Compound; Space group; Theory; Result; experiment
Au3BiSe3; R3c; r2SCAN+D4; "mass density 10.02 g/cc; energy above the lowest-energy combination of other phases 37 meV per atom"; -
chromium ferrite; Imma; r2SCAN+U; "mass density 5.10 g/cc; energy above the lowest-energy combination of other phases 12 meV per atom"; -
CdAuY; P-62m; DFT-r2SCAN; "mass density 9.77 g/cc; energy above the lowest-energy combination of other phases -43 meV per atom; cohesive energy per atom 3.61 eV atom⁻¹; DOS at the Fermi level 0.71 per eV per atom"; -
copper chromate; I-4; DFT-r2SCAN; "mass density 3.53 g/cc; cohesive energy per atom 4.51 eV atom⁻¹"; -
diarsenic trioxide; Fdd2; r2SCAN+rVV10; "mass density 4.03 g/cc; cohesive energy per atom 4.18 eV atom⁻¹"; "As2O3 (arsenolite, Fd-3m): density = 3.87 g/cm³ (298 K, X-ray density); As2O3 (phase not stated): cohesive energy = 4.16 eV per atom (heats of formation)"
Pb2SrCl6; P-62m; r2SCAN+rVV10; "mass density 5.28 g/cc; energy above the lowest-energy combination of other phases 11 meV per atom; cohesive energy per atom 3.72 eV atom⁻¹"; -
indium monofluoride; P4/nmm; r2SCAN+U; mass density 5.62 g/cc; -
CoNiSr2O5; Ima2; r2SCAN+U; "mass density 5.23 g/cc; DOS at the Fermi level 0.23 per eV per atom"; -
Y2TlF7; P21/m; DFT-PBE; "mass density 5.77 g/cc; energy above the lowest-energy combination of other phases 39 meV per atom; cohesive energy per atom 5.48 eV atom⁻¹"; -
Fe3Zr2Si4; Cmce; DFT-r2SCAN; "mass density 6.19 g/cc; energy above the lowest-energy combination of other phases 37 meV per atom; cohesive energy per atom 5.45 eV atom⁻¹; DOS at the Fermi level 0.50 per eV per atom"; -
GaPdHf; P-62m; DFT-r2SCAN; "mass density 11.50 g/cc; energy above the lowest-energy combination of other phases 8 meV per atom; cohesive energy per atom 5.18 eV atom⁻¹; DOS at the Fermi level 0.25 per eV per atom"; -
ScV2H7; P4/nmm; DFT-r2SCAN; "mass density 3.84 g/cc; energy above the lowest-energy combination of other phases 46 meV per atom; cohesive energy per atom 3.34 eV atom⁻¹; DOS at the Fermi level 0.17 per eV per atom"; -
Ni7Sc4Si6; Im-3m; DFT-PBE; "mass density 5.36 g/cc; energy above the lowest-energy combination of other phases 41 meV per atom; cohesive energy per atom 5.31 eV atom⁻¹; DOS at the Fermi level 0.74 per eV per atom"; -
Ba4Se3Cl2; R-3m; DFT-r2SCAN; "mass density 4.46 g/cc; energy above the lowest-energy combination of other phases 23 meV per atom; cohesive energy per atom 4.59 eV atom⁻¹"; -
BeZr2N; Cmcm; DFT-r2SCAN; "mass density 6.10 g/cc; cohesive energy per atom 6.02 eV atom⁻¹; DOS at the Fermi level 0.364 per eV per atom"; -
AuRb2As; Cmcm; DFT-PBE; "mass density 5.32 g/cc; energy above the lowest-energy combination of other phases -44 meV per atom; cohesive energy per atom 2.38 eV atom⁻¹"; -
uranium mononitride; R-3m; DFT-r2SCAN; "mass density 14.14 g/cc; energy above the lowest-energy combination of other phases -113 meV per atom; cohesive energy per atom 6.64 eV atom⁻¹; DOS at the Fermi level 0.60 per eV per atom"; "UN (Fm-3m): cohesive energy = 1286 kJ/mol, or 6.664 eV per atom (heats of formation); UN (rock-salt (B1), Fm-3m): density = 14.32 g/cm³ (X-ray density)"
ZrBa2CsS4F; I4/mcm; DFT-r2SCAN; "mass density 4.02 g/cc; cohesive energy per atom 4.87 eV atom⁻¹"; -
LaPSe; Pnma; DFT-PBE; "mass density 5.66 g/cc; cohesive energy per atom 4.94 eV atom⁻¹; DOS at the Fermi level 0.04 per eV per atom"; -
Cu2La2Ba2TlO9; I4/mmm; DFT-r2SCAN; "mass density 7.39 g/cc; energy above the lowest-energy combination of other phases 10 meV per atom; cohesive energy per atom 5.21 eV atom⁻¹; DOS at the Fermi level 0.10 per eV per atom"; -
InCs2SbI6; Fm-3m; r2SCAN+rVV10; "mass density 4.53 g/cc; energy above the lowest-energy combination of other phases 65 meV per atom; cohesive energy per atom 2.54 eV atom⁻¹; DOS at the Fermi level 0.00 per eV per atom"; -
Ir5Mg4Tm; P4/m; DFT-r2SCAN; "mass density 13.11 g/cc; energy above the lowest-energy combination of other phases 60 meV per atom; DOS at the Fermi level 0.38 per eV per atom"; -
palladium diselenide; C2/c; r2SCAN+rVV10; "mass density 7.17 g/cc; energy above the lowest-energy combination of other phases -47 meV per atom; cohesive energy per atom 3.61 eV atom⁻¹; DOS at the Fermi level 0.04 per eV per atom"; PdSe2 (distorted pyrite-type orthorhombic, Pbca): density = 6.77 g/cm³
Ga2BeCo3; P4/mmm; DFT-r2SCAN; "mass density 8.54 g/cc; cohesive energy per atom 4.11 eV atom⁻¹; DOS at the Fermi level 0.29 per eV per atom"; -
Os3RuMn; Pmma; DFT-r2SCAN; "mass density 17.55 g/cc; energy above the lowest-energy combination of other phases 11 meV per atom; cohesive energy per atom 6.81 eV atom⁻¹; DOS at the Fermi level 0.59 per eV per atom"; -
RhLi3H6; P21/c; DFT-r2SCAN; "mass density 2.74 g/cc; energy above the lowest-energy combination of other phases 26 meV per atom; cohesive energy per atom 2.87 eV atom⁻¹"; -
phosphammite (N2H9PO4); -; r2SCAN+rVV10; "mass density 1.70 g/cc; energy above the lowest-energy combination of other phases -4 meV per atom; cohesive energy per atom 3.94 eV atom⁻¹"; density = 1.62 g/cm³ (phosphammite, measured specific gravity)
AgMgSc; I4mm; DFT-r2SCAN; "mass density 4.76 g/cc; energy above the lowest-energy combination of other phases 34 meV per atom; cohesive energy per atom 3.02 eV atom⁻¹; DOS at the Fermi level 0.68 per eV per atom"; -
CdAc2Te4; Fd-3m; r2SCAN+rVV10; "mass density 6.12 g/cc; energy above the lowest-energy combination of other phases 145 meV per atom; cohesive energy per atom 4.09 eV atom⁻¹"; -
Fe2AgCs2O3; P63/m; DFT-r2SCAN; "mass density 4.93 g/cc; energy above the lowest-energy combination of other phases 201 meV per atom; cohesive energy per atom 3.90 eV atom⁻¹"; -
ThNa2GeSe4; P2/m; r2SCAN+rVV10; "mass density 5.38 g/cc; energy above the lowest-energy combination of other phases 56 meV per atom; cohesive energy per atom 4.27 eV atom⁻¹"; -
SnBrCl; Pmc21; r2SCAN+rVV10; "mass density 4.52 g/cc; energy above the lowest-energy combination of other phases 28 meV per atom; cohesive energy per atom 3.07 eV atom⁻¹"; -